Crystal	Space group	Theory	Remark	Energy of formation [eV per atom]
Ga3AlP2As2	R3m	PET-OMat-S (machine-learned potential)	-	-0.40
monoclinic MnFe2	#12	GGA-PBEsol	doubtful	0.01